- monoclinic CHf₆N₃ (Pm), +1.5% (100) biaxial strain, out-of-plane dimension fixed: DFT (r2SCAN) (remark: doubtful) energy relative to the unstrained cell 10.12 meV/atom
- rhombohedral C₂HfTi (R3̄m), (0001) plane strained biaxially by -2.25%: vdW-DF-cx density of states within about 0.2 eV of the Fermi level 0.147 states/eV per atom
- trigonal CaMoO₆Ti (P312), [0001] axis strained uniaxially by +1%: DFT (r2SCAN) energy relative to the unstrained cell 0.258 meV/atom, uniaxial stress, positive in tension 0.968 GPa
- SnSi2O6 (C2): DFT (PBEsol) bulk modulus 29 GPa